Computed values

| Formula | Symmetry | experimental value | Functional | Modulus of elasticity in shear [GPa] | Modulus of elasticity in tension [GPa] |
|---|---|---|---|---|---|
| Al5Sb3Te3 | P2221 | - | r²SCAN+rVV10 | 26 | 64 |
| AgAu5 | C2/m | - | r2SCAN | 23 | 66 |
| beta-Si3N4 | - | shear modulus = 122 GPa (β, ceramic, hot-pressed, directional average), Young's modulus = 310 GPa (β, ceramic, isotropic polycrystal) | r2SCAN | 131 | 336 |
| BaHfN2 | P4/nmm | - | r2SCAN | 45 | 119 |
| Li2TiN2 | P-3m1 | - | r2SCAN | 127 | 291 |
| Nb2AlB6 | P6/mmm | - | r2SCAN | 162 | 400 |
| LiSr3Pd | P-1 | - | r2SCAN | 9 | 23 |
| BeGa2S4 | I-42m | - | PBEsol | 38 | 93 |
| Ge2Te3 | P-1 | - | r²SCAN+rVV10 | 7 | 17 |
| La2CuAl7 | P4mm | - | r2SCAN | 51 | 127 |
| Ca3Ir | Pnma | - | r2SCAN | 20 | 52 |
| Mg4Ag5Cd | P4/mmm | - | r2SCAN | 28 | 75 |
| LiGe2Te3 | Pnma | - | r²SCAN+rVV10 | 18 | 46 |
| CaAg5In7 | Imm2 | - | r2SCAN | 25 | 67 |
| Ca4Zr3IrV8O32 | C2 | - | r2SCAN | 49 | 132 |
| VW7Se16 | P-6m2 | - | r²SCAN+rVV10 | 36 | 88 |
| Sr3WO6 | P21/c | - | r²SCAN+rVV10 | 55 | 143 |
| orthorhombic InVO4 | - | - | r²SCAN+rVV10 | 45 | 116 |
| Fe14CoGa | Cmmm | - | r2SCAN | 79 | 206 |
| Ba4AlSi3 | Pmm2 | - | r2SCAN | 20 | 49 |
| ScCu5Ga7 | Imm2 | - | r2SCAN | 57 | 145 |
| Zn7FeTa8O28 | P1 | - | r2SCAN | 54 | 143 |
| AgNb4S8 | R3m | - | r²SCAN+rVV10 | 33 | 84 |
| Y7Rh3 | P63mc | - | r2SCAN | 23 | 60 |